When Ru at the Σ3 (111)[1-10] symmetric tilt grain boundary (coherent twin) in fcc Cu (1.51 solute atoms per nm²) is calculated with DFT (PBEsol) (remark: the same calculation in r2SCAN missed its lab check; the solute's site lies off the boundary plane), the segregation energy from its most stable site in bulk Cu (negative if bound) (most stable site) is 0.05 eV.